r2SCAN+rVV10 predicts that hexagonal BaAuAs (P-6m2) (remark: metallic, and in good metals electrons carry most of the heat) has a ratio of bulk modulus to shear modulus of 1.76, a longitudinal elastic wave velocity (v_l) of 3.58 km/s, a shear-wave speed c_s of 2.04 km/s, a Debye-averaged speed of sound of 2.26 km/s, a Debye temperature θ_D of 224 K and a minimum phonon thermal conductivity of 0.47 W m-1 K-1.

r2SCAN predicts that trigonal BaSrCa2In2 (P-3m1) (remark: metallic, and in good metals electrons carry most of the heat) has a ratio of bulk modulus to shear modulus of 1.61, a longitudinal elastic wave velocity (v_l) of 3.01 km/s, a shear-wave speed c_s of 1.75 km/s, a Debye-averaged speed of sound of 1.95 km/s, a Debye temperature θ_D of 173 K and a minimum phonon thermal conductivity of 0.33 W m-1 K-1.

r2SCAN+U gives rhombohedral ZnCrF6 (R-3) a ratio of bulk modulus to shear modulus of 1.06, a longitudinal elastic wave velocity (v_l) of 4.27 km/s, a shear-wave speed c_s of 2.76 km/s, a Debye-averaged speed of sound of 3.03 km/s, a Debye temperature θ_D of 395 K and a minimum phonon thermal conductivity of 1.0 W m-1 K-1.

r2SCAN predicts that monoclinic Y3CoSn3 (C2/m) (remark: metallic, and in good metals electrons carry most of the heat) has a ratio of bulk modulus to shear modulus of 1.76, a longitudinal elastic wave velocity (v_l) of 4.45 km/s, a shear-wave speed c_s of 2.53 km/s, a Debye-averaged speed of sound of 2.81 km/s, a Debye temperature θ_D of 288 K and a minimum phonon thermal conductivity of 0.62 W m-1 K-1.

r2SCAN gives BaAu2In2 (I4/mmm) (remark: metallic, and in good metals electrons carry most of the heat) a ratio of bulk modulus to shear modulus of 2.99, a longitudinal elastic wave velocity (v_l) of 3.02 km/s, a shear-wave speed c_s of 1.45 km/s, a Debye-averaged speed of sound of 1.63 km/s, a Debye temperature θ_D of 164 K and a minimum phonon thermal conductivity of 0.37 W m-1 K-1.

r2SCAN gives tetragonal Mg2WPt9 (P4/mmm) (remark: metallic, and in good metals electrons carry most of the heat) a ratio of bulk modulus to shear modulus of 2.28, a longitudinal elastic wave velocity (v_l) of 4.48 km/s, a shear-wave speed c_s of 2.36 km/s, a Debye-averaged speed of sound of 2.63 km/s, a Debye temperature θ_D of 317 K and a minimum phonon thermal conductivity of 0.83 W m-1 K-1.

r2SCAN gives orthorhombic Y3Pd2In2 (Cmmm) (remark: metallic, and in good metals electrons carry most of the heat) a ratio of bulk modulus to shear modulus of 2.37, a longitudinal elastic wave velocity (v_l) of 4.04 km/s, a shear-wave speed c_s of 2.10 km/s, a Debye-averaged speed of sound of 2.35 km/s, a Debye temperature θ_D of 243 K and a minimum phonon thermal conductivity of 0.55 W m-1 K-1.

r2SCAN gives orthorhombic BaLaNi2 (Amm2) (remark: metallic, and in good metals electrons carry most of the heat) a ratio of bulk modulus to shear modulus of 1.80, a longitudinal elastic wave velocity (v_l) of 2.56 km/s, a shear-wave speed c_s of 1.45 km/s, a Debye-averaged speed of sound of 1.61 km/s, a Debye temperature θ_D of 159 K and a minimum phonon thermal conductivity of 0.33 W m-1 K-1.

r2SCAN predicts that ZrFeCo2 (R-3m) (remark: metallic, and in good metals electrons carry most of the heat) has a ratio of bulk modulus to shear modulus of 2.51, a longitudinal elastic wave velocity (v_l) of 5.41 km/s, a shear-wave speed c_s of 2.76 km/s, a Debye-averaged speed of sound of 3.09 km/s, a Debye temperature θ_D of 385 K and a minimum phonon thermal conductivity of 1.1 W m-1 K-1.

r2SCAN predicts that orthorhombic GdNiIn2 (Cmcm) (remark: metallic, and in good metals electrons carry most of the heat) has a ratio of bulk modulus to shear modulus of 2.11, a longitudinal elastic wave velocity (v_l) of 3.98 km/s, a shear-wave speed c_s of 2.14 km/s, a Debye-averaged speed of sound of 2.39 km/s, a Debye temperature θ_D of 259 K and a minimum phonon thermal conductivity of 0.61 W m-1 K-1.

r2SCAN gives rhombohedral Mg3Sn2 (R-3c) (remark: metallic, and in good metals electrons carry most of the heat) a ratio of bulk modulus to shear modulus of 2.89, a longitudinal elastic wave velocity (v_l) of 4.10 km/s, a shear-wave speed c_s of 1.99 km/s, a Debye-averaged speed of sound of 2.24 km/s, a Debye temperature θ_D of 228 K and a minimum phonon thermal conductivity of 0.52 W m-1 K-1.

r2SCAN predicts that Y5Zn4Al (P4/mmm) (remark: metallic, and in good metals electrons carry most of the heat) has a ratio of bulk modulus to shear modulus of 1.62, a longitudinal elastic wave velocity (v_l) of 4.75 km/s, a shear-wave speed c_s of 2.77 km/s, a Debye-averaged speed of sound of 3.07 km/s, a Debye temperature θ_D of 322 K and a minimum phonon thermal conductivity of 0.71 W m-1 K-1.

r2SCAN gives Zr2Pt2AlSb (I-42d) a ratio of bulk modulus to shear modulus of 2.14, a longitudinal elastic wave velocity (v_l) of 4.94 km/s, a shear-wave speed c_s of 2.65 km/s, a Debye-averaged speed of sound of 2.96 km/s, a Debye temperature θ_D of 320 K and a minimum phonon thermal conductivity of 0.75 W m-1 K-1.

r2SCAN+rVV10 predicts that trigonal La3SbTe2 (P-3m1) (remark: metallic, and in good metals electrons carry most of the heat) has a ratio of bulk modulus to shear modulus of 1.97, a longitudinal elastic wave velocity (v_l) of 3.94 km/s, a shear-wave speed c_s of 2.17 km/s, a Debye-averaged speed of sound of 2.42 km/s, a Debye temperature θ_D of 222 K and a minimum phonon thermal conductivity of 0.44 W m-1 K-1.

r2SCAN predicts that tetragonal Ta3Nb4Zn (P4/mmm) (remark: metallic, and in good metals electrons carry most of the heat) has a ratio of bulk modulus to shear modulus of 3.96, a longitudinal elastic wave velocity (v_l) of 4.56 km/s, a shear-wave speed c_s of 1.98 km/s, a Debye-averaged speed of sound of 2.24 km/s, a Debye temperature θ_D of 257 K and a minimum phonon thermal conductivity of 0.70 W m-1 K-1.

r2SCAN+rVV10 predicts that orthorhombic Tl2S5 (P2_12_12_1) has a ratio of bulk modulus to shear modulus of 2.51, a longitudinal elastic wave velocity (v_l) of 2.40 km/s, a shear-wave speed c_s of 1.22 km/s, a Debye-averaged speed of sound of 1.37 km/s, a Debye temperature θ_D of 138 K and a minimum phonon thermal conductivity of 0.31 W m-1 K-1.